* Ti4GaSn (P-6m2), periodic 1/1 multilayer: MACE-MPA-0 (machine-learned potential) shear modulus (Hill average) 64.65 GPa, Young's modulus (Hill average) 167.2 GPa, highest zone-centre vibration of the computed cell 272.1 cm⁻¹